Simulation summary

Q: What does hybrid DFT (HSE06) give for ordered LaSi0.25Ge0.75 [Cm]?
A: The formation energy from the elements is -0.9 eV atom⁻¹.

Q: What does LC-ωPBE+SOC give for Sr2AuP [R3m]?
A: The single-crystal elastic constant C33 is 46.27 GPa, the single-crystal elastic constant C44 is 12.73 GPa, the Poisson's ratio (Voigt–Reuss–Hill average) is 0.275, the polycrystalline longitudinal elastic wave velocity v_l is 3.176 km s⁻¹, the S-wave velocity of the polycrystalline material is 1.769 km s⁻¹ and the Debye temperature from elastic constants is 184.0 K.

Q: What does HSE12s give for wurtzite InSb [P63mc] (-2.4% uniaxial strain along [0001])?
A: The calculated VBM–CBM gap is 0.5 eV.
Experimentally, unstrained InSb (zincblende, F-43m) has a band gap of 0.18 eV (298 K).

Q: What does DFT (r2SCAN) give for Be7CdS5Se3 [P3m1]?
A: The density ρ is 3.558 g/cm^3, the average nearest-neighbour interatomic distance is 2.162 Å, the cell parameter a is 3.594 Å, the unit cell dimension c is 23.89 Å and the average distance from the Be site to its 4 nearest neighbors is 2.185 Å.

Task: estimate the MACE-MPA-0 (machine-learned potential) result for BaO6RhSe [P312] (remark: without LO-TO splitting).
Answer: top zone-centre optical mode 607 cm^-1

Task: estimate the DFT (PBEsol) result for Li2NaO6Rh3 [R-3].
Answer: effective mass of electrons 0.78 m₀

Q: What does vdW-DF2 give for CdI2-type hafnium diselenide (+3% uniaxial strain parallel to [0001])?
A: The effective mass of electrons is 0.56 m₀.

Task: estimate the SevenNet-l3i5 (machine-learned potential) result for MgPtZr [P-62m] (remark: without LO-TO splitting).
Answer: top zone-centre optical mode 260 cm^-1

Q: What does DFT (PBEsol) give for TiW [Cmm2] (in the unit cell of WMo)?
A: The average DOS within approximately ±0.2 eV of the Fermi level is 1.344 states/eV per atom.

Task: estimate the DFT (PBEsol) result for V3B4 [Immm] (at 4 GPa).
Answer: average DOS within approximately ±0.2 eV of the Fermi level 0.397 states/eV per atom

Task: estimate the DFT (PBEsol) result for Li2RaPbSe4 [I-42m].
Answer: reciprocal of the direction-averaged inverse hole effective mass 0.722 m₀, arithmetic mean of the Voigt and Reuss shear moduli 15.25 GPa, aggregate Young's modulus Y (VRH) 39.59 GPa, single-crystal elastic constant C11 57.26 GPa and single-crystal elastic constant C12 29.09 GPa

Task: estimate the PET-OMat-S (machine-learned potential) result for Ag3Na3NiO6Zn2 [P31m].
Answer: bulk elastic modulus 59 GPa

Task: estimate the r2SCAN+D3(BJ) result for C4H10Se [P1].
Answer: effective mass of electrons 1.13 m₀

Task: estimate the rVV10 result for α-lead(II) oxide [P4/nmm] (strained +2.25% in shear between [100] and [001]).
Answer: reciprocal of the direction-averaged inverse hole effective mass 3.100 m₀, strain energy E_s 0.574 meV/atom and shearing stress 0.393 GPa

Task: estimate the SevenNet-0 (machine-learned potential) result for CHf2Mg [R3m].
Answer: mean atomic volume 19 A^3/atom

Task: estimate the DFT (PBEsol) result for CrNi6Sn [P4/mmm] (-1% uniaxial strain parallel to [001]).
Answer: magnetic moment per atom 0.2 μB per atom

Task: estimate the GFN1-xTB (tight binding) result for S3Se2TeZr3 [P3m1] ((0001) in-plane biaxial strain of -1.6%).
Answer: average DOS within approximately ±0.2 eV of the Fermi level 0.543 states/eV per atom

Task: estimate the hybrid DFT (HSE06) result for AlAuLa [P-6m2].
Answer: average DOS within approximately ±0.2 eV of the Fermi level 0.678 states/eV per atom and ⟨v_F⟩ 3.903 10⁵ m/s

Q: What does hybrid DFT (HSE06) give for Au4Hf [I4/m]?
A: The wavenumber of the lowest-lying optical phonon at the Brillouin zone centre (negative if imaginary) is 75.75 cm^-1.

Task: estimate the DFT (r2SCAN) result for X2 phase yttrium orthosilicate ((010) in-plane biaxial strain of +0.5%).
Answer: effective mass of electrons 0.59 m₀

Q: What does DFT (PBEsol) give for scheelite lutetium niobate (+2.4% (001) biaxial strain, out-of-plane dimension fixed) (remark: doubtful)?
A: The reciprocal of the direction-averaged inverse hole effective mass is 2.075 m₀.

Task: estimate the DFT (PBEsol) result for KNaZn3O4 [Cm] (+0.75% biaxial strain in the (001) plane) (remark: doubtful).
Answer: reciprocal of the direction-averaged inverse hole effective mass 1.048 m₀

Q: What does DFT (PBEsol) give for Ag3CuIn2 [Amm2]?
A: The average DOS within approximately ±0.2 eV of the Fermi level is 0.265 states/eV per atom.

Task: estimate the EV93 result for americium dibromide [P21/c] (remark: doubtful).
Answer: effective mass of electrons 0.73 m₀

Q: What does HLE17 give for AlO6Pb2Ta [Fm-3m]?
A: The lowest photon energy hν with α ≥ 10 μm⁻¹ is 4.128 eV, the reflectance at 589 nm is 18.30 %, the refractive index n (λ = 589 nm) is 2.495, the extinction coefficient at 589 nm is 0.000, the refractive index n (λ = 193 nm) is 2.034 and the extinction coefficient at 193 nm is 1.469.

Task: estimate the DFT-LDA result for AlRhRuTi [F-43m].
Answer: average DOS within approximately ±0.2 eV of the Fermi level 0.070 states/eV per atom

Q: What does DFT (r2SCAN) give for ordered Sc0.75In0.25N [C2/c]?
A: The reciprocal of the direction-averaged inverse hole effective mass is 0.596 m₀.

Task: estimate the hybrid DFT (HSE06) result for BaSrLa2N2O2 [R3m] (R3m order with 20% unlike pairs).
Answer: cell parameter a 3.751 Å, unit cell dimension c 37.19 Å, density ρ 6.186 g/cm^3 and average nearest-neighbour interatomic distance 2.564 Å

Task: estimate the DFT (r2SCAN) result for Ag2YGaGeO6 [C2].
Answer: effective mass of electrons 0.47 m₀

Task: estimate the DFT (r2SCAN) result for cubic magnesium germanide (in the unit cell of Mg2Si).
Answer: bulk elastic modulus 60 GPa
As measured, unstrained Mg2Ge (Fm-3m) has a bulk modulus of 54.6 GPa (Voigt average from measured stiffnesses).

Task: estimate the hybrid DFT (HSE06) result for AlLaPbS4 [P21/m].
Answer: calculated VBM–CBM gap 2.9 eV

Q: What does hybrid DFT (HSE06) give for CoMnSnZr [F-43m] (remark: without LO-TO splitting)?
A: The top zone-centre optical mode is 263 cm^-1.